First-principles data

formula & space group & case & theory & remark & result & expt. \\
\hline
CuAg4Mg5 & P4/mmm & - & DFT (r2SCAN) & - & density of states within about 0.2 eV of the Fermi energy 0.257 states/eV per atom & - \\
Sn4Pb4Se2Te3S3 & C2/m & - & hybrid DFT (HSE06) & doubtful: the cell and its end members may not have kept one structure & ΔE_mix vs. Cmmm Pb2Sn2SeTe3 and Cmmm Pb2Sn2SeS3 20.66 meV per atom & - \\
PtMg2SrSi & I4mm & substitutional Ag impurity at the Pt site (AgPt), 1 out of 5 & DFT (r2SCAN) & - & lattice parameter along the a axis 4.459 angstrom; unit-cell parameter c 11.28 angstrom; mean distance between the dopant and the closest atom 2.507 angstrom; per-atom volume change ΔV/V_0 1.205 % & - \\
RaLi2SiS4 & I-42m & - & DSH & - & calculated largest gap near E_F 4.577 eV; calculated HOMO-LUMO gap 4.577 eV & - \\
AlGaPdLa & R3m & - & DFT (r2SCAN) & - & E_f -0.77 eV atom⁻¹ & - \\
Rh3Ti5 & P63/mcm & neutral Rh vacancy defect (VRh), 32-atom host supercell & DFT (LDA) & - & density of states within about 0.4 eV of the Fermi energy 1.335 states/eV per atom & - \\
CuPdBaSb2 (1 0 0) & P4/nmm & 4.7 Å thick film & TM & doubtful: it includes the strain energy of another functional's geometry & specific surface energy 0.80 J/m² & - \\
AuIr2Y3Mg3 & - & (10-10) slab, thickness: approx. 13 Å, indexing: ordered cell & DFT-PBEsol & - & calculated E_gap 0.00 eV & - \\
Pt4Co3Fe2 & C2/m & substitutional Mn impurity at the Fe site (MnFe), 25% Mn doping & DFT-PBEsol & - & lattice parameter along the a axis 8.278 angstrom; cell parameter along the b axis 3.751 angstrom; unit-cell parameter c 7.877 angstrom; ⟨d⟩ from the doped site to its 12 NNs 2.648 angstrom; per-atom volume change ΔV/V_0 0.402 % & - \\
Cu2YbSi2 (1 0 0) & I4/mmm & 3.9 Å thick film & hybrid DFT (HSE06) & - & calculated E_gap 0.00 eV & bulk Cu2YbSi2 (ThCr2Si2 type, I4/mmm): band gap = 0 eV (a metal, no gap) \\
CoGe2 (1 0 1) & I4/mcm & 9.4 Å thick film & BLYP & - & density of states within about 0.2 eV of the Fermi energy 0.620 states/eV per atom & - \\
Mo2WTaN4 & P-3m1 & - & DFT (LDA) & - & density of states within about 0.4 eV of the Fermi energy 0.373 states/eV per atom & - \\
Mo14TaZr & Cmmm & neutral Mo vacancy defect (VMo) (site 1 of 6), 32-site supercell, all Δμ = 0 relative to the elemental phases & DFT-PBEsol & - & energy of formation 3.80 eV & - \\
Ga5N2As2Sb & R3m & (11-20) surface, 5.6 Å film & DFT (r2SCAN) & - & E_vac − E_CBM 4.39 eV & - \\
RuRh4Pt4 & - & (100) film, about 8 Å thick (on the ordered crystal's own axes), with Co for the outermost Pt & DFT-PBEsol & - & mean NN distance 2.543 angstrom; separation of the outermost nuclei along the surface normal 6.501 angstrom; d_NN between a substituted site and the rest of the film 2.519 angstrom & - \\
Mo2SSeTe2 & - & neutral Se vacancy in a sheet, 36-atom cell & hybrid DFT (HSE06) & doubtful & ionization potential 5.49 eV & - \\